Calculated properties

aqueous cleavage of the Ti-N bond of Ti(OH)3-NHTi(OH)3 (a cluster model of the oxidised surface of a nitride of Ti) by HF2⁻ with NH4⁺, with 3 extra waters treated explicitly, 1 mol L⁻¹ preassembled etchant, metal first coordinates the incoming group by ωB97M-V/SMD//B3LYP-D4 (remark: this method missed its lab check; includes the metal's uptake of water; the metal may hold too few waters; forms with a further bridge, which can be much lower, were left out) -> electronic energy of the product complex relative to the separated reactants -189.7 kJ/mol
clean Si(001)-(2×1) surface, εxx = εyy = +3.0%, reaction SiH2Cl2(g) → SiH2Cl* + Cl* (dissociative adsorption; the two halves go to facing atoms of two dimer rows) at whichever two nearby dimer atoms give the lowest path (bare Si and bare Si), 2.51 nm² supercell by transition-state theory on rev-vdW-DF2//r²SCAN+rVV10 (remark: r2SCAN+rVV10 missed its lab check on barriers; a bare dimer is flat rather than buckled in some state; a barrierless path may exist; on this stretched face a flat dimer may be lower) -> log10 of the rate of crossing the barrier in s⁻¹ (from the gas at 1 Torr, per free site, 400 °C) 3.7, log10 of the rate of crossing the barrier in s⁻¹ (from the gas at 1 Torr, per free site, 600 °C) 3.3, log10 of the rate of crossing the barrier in s⁻¹ (from the gas at 1 Torr, per free site, 800 °C) 3.0, log10 of the rate of crossing the barrier in s⁻¹ (from the gas at 1 Torr, per free site, 1000 °C) 2.9
gas-phase reaction Ga(vinyl)3 → Ga(vinyl)2 + vinyl by PBE0-D3(BJ) (remark: not checked against measurements) -> bond dissociation enthalpy at 298 K 345.5 kJ/mol, reaction entropy at 298 K and 1 bar 182 J/(mol K)
Mo (Im-3m, No. 229), substitutional Sn on the Mo site at the 1/2⟨111⟩ edge dislocation, b = 1/2⟨111⟩, line direction ⟨112⟩, slip plane (110), defect spacing of 7.7 Å along the line by PBEsol -> distance from Sn to its nearest atom (at the core) 2.76 Å, Löwdin charge of Sn (at the core) -0.39 e, distance of its best site from the core's centre 1.8 Å, excess Voronoi volume of its best site in the clean core 15.5 %
cobalt silicide (CoSi2) (Fm-3m, No. 225), copper at an interstitial site by r2SCAN -> relaxation volume (192-site supercell) 6.7 Å³, distance from the defect atom to the nearest Si atom 2.47 Å, Bader charge of the Cu defect atom 0.09 e
clean (110) surface of tungsten in comparison with amorphous SiO2 bearing 4.1 OH per square nanometer, initial uptake of Hf(NO3)4 after the inhibitor acetylacetone (enol) (100 Pa; a full layer wherever it stays), precursor partial pressure 10 Pa by transition-state theory on rev-vdW-DF2//r²SCAN+rVV10 (no better than guessing on published processes) (remark: this method missed its lab check on sticking probabilities; first steps on ideal surfaces, not a film's selectivity; one patch of a glass that a learned potential made; the slab has a lower form; this approach missed its lab check on selectivity; uptake on W(110) may be too high) -> log10 of the uptake rate on W(110) over that on SiO2 (150 °C) 4.7, log10 of the uptake rate on W(110) over that on SiO2 (250 °C) 5.0, log10 of the uptake rate on W(110) over that on SiO2 (350 °C) 5.2
gallium arsenide (GaAs), phosphorus substituting for gallium by r²SCAN with HSE06 band edges -> zero phonon line (electron capture at charge +2) 0.81 eV
the gas-phase reaction Nb(NtBu)Et3 → Nb(NtBu)HEt2 + C2H4 by ωB97M(2)//PBE0-D3(BJ) (remark: not checked against measurements) -> reaction enthalpy at 298 K 111.1 kJ/mol